Computed values

With GFN1-xTB (tight binding), we obtain for luzonite-type In0.25Ga0.75P a min. optical phonon freq. at Γ (imag. as negative) of 75.66 cm-1.

With LDA, we obtain for CuAgZnGeS4 (space group I-4, #82) (remark: doubtful: the gap is so narrow that the bands may be inverted) a directional harmonic mean hole mass ⟨1/m_h*⟩⁻¹ of 0.183 m₀.

Calculations on PbBrI (space group P21/m) (+2% biaxial strain in the (100) plane, other dimensions held) with DSH yield a calculated smallest valence-to-conduction band gap at the same k-point of 3.964 eV.

With GW (G0W0@PBEsol), we obtain for In3GaAl2N6 (space group P3m1, #156) a calculated smallest valence-to-conduction band gap at the same k-point of 1.416 eV.

Calculations on ZnGa2HfN4 (space group I-42m, #121) with r2SCAN (remark: without LO-TO splitting) yield a highest optical phonon frequency at Γ of 741 cm-1.

With r2SCAN, we obtain for Ti3Zr3Au2 (space group R32) a DOS near E_F (about ±0.2 eV) of 0.891 states/eV per atom.

Calculations on CuSiNS (space group P63mc, #186) with r2SCAN yield a ρ of 2.930 g/cm^3, a mean NN distance of 1.751 Å, a lattice constant a of 3.807 Å, a length of lattice vector c of 12.44 Å and a Si-site bond distance averaged over the first neighbor shell of 1.558 Å.

With PBEsol, we obtain for BaRuN (space group P42/mmc) a calculated electronic band gap of 0.00 eV.